First-principles data

Within DFT (PBEsol), a neutral La vacancy in MgLaAu4Zn2 (R-3m) (32-atom cell) is found to have a density of states within about 0.4 eV of the Fermi level of 0.405 states/eV per atom. Within r2SCAN meta-GGA, a neutral Si vacancy in ScCu2Si2 (I4/mmm) (25-atom cell) is found to have a density of states within about 0.4 eV of the Fermi level of 0.315 states/eV per atom. Manganese on the silicon site in A15 Nb3Si (25% Mn) was studied in DFT (PBEsol), where its density of states within about 0.4 eV of the Fermi level equals 0.903 states/eV per atom. AgAlAu2 (P4/mmm, tetragonal) was studied in HSEsol, where its density of states within about 0.4 eV of the Fermi level equals 0.248 states/eV per atom. Within HSE06 hybrid DFT, Ba4PSn (P4/mmm, tetragonal) is found to have a density of states within about 0.4 eV of the Fermi level of 0.436 states/eV per atom. Within SG4, germanium on the silicon site (next to 6 Ti and 3 Zr) in SiTiZr (P31m, trigonal) (1 in 9) is found to have a density of states within about 0.4 eV of the Fermi level of 0.776 states/eV per atom. Within DFT (PBEsol), nitrogen on the sulfur site in S4Ti5 (I4/m, tetragonal) (1 in 12) is found to have a density of states within about 0.4 eV of the Fermi level of 0.734 states/eV per atom. Within r2SCAN-L, the neutral hafnium vacancy in HfSn4Ti6 (R-3m, rhombohedral) (44-atom cell) is found to have a density of states within about 0.4 eV of the Fermi level of 1.100 states/eV per atom. Al4Ga4Mg5 (I4/m, tetragonal) was studied in DFT (PBEsol), where its density of states within about 0.4 eV of the Fermi level equals 0.370 states/eV per atom, its shear modulus (Hill average) equals 24.19 GPa, its Young's modulus (Hill average) equals 63.59 GPa, its elastic constant C11 equals 86.01 GPa, its elastic constant C12 equals 44.32 GPa and its elastic constant C13 equals 36.67 GPa. MoCrPt14 (P4/mmm) was studied in optB86b-vdW, where its density of states within about 0.4 eV of the Fermi level equals 1.238 states/eV per atom and its largest spin moment on one atom equals 0.000 μB. Arsenic on the germanium site in GePdPt (P6_3mc, hexagonal) (1 in 12) was studied in DFT (PBEsol), where its density of states within about 0.4 eV of the Fermi level equals 0.350 states/eV per atom. Sc substituting for Zr in ZrRhGa (P-62m) (5.56% Sc) was studied in r2SCAN+SOC (remark: doubtful: the cells may differ in a second way, such as a distortion that only some of them made, so their differences needn't come from the stated change), where its density of states within about 0.4 eV of the Fermi level equals 0.512 states/eV per atom. Neutral boron at an interstitial site in N8TiZr7 (P4/mmm, tetragonal) (32-atom cell) was studied in r2SCAN+SOC, where its density of states within about 0.4 eV of the Fermi level equals 0.297 states/eV per atom. Lu substituting for Sc in Mg3Sc3Rh2 (P-62m) (1 in 9) was studied in r2SCAN meta-GGA, where its density of states within about 0.4 eV of the Fermi level equals 0.684 states/eV per atom. Within DFT-LDA, MgLa2Ni4Sb3 (P-4m2) is found to have a density of states within about 0.4 eV of the Fermi level of 0.592 states/eV per atom. Within r2SCAN meta-GGA, a neutral Pd-on-Ag antisite (site 1 of 3) in Pd2Ag5 (C2/m) (28-atom cell) is found to have a density of states within about 0.4 eV of the Fermi level of 0.262 states/eV per atom.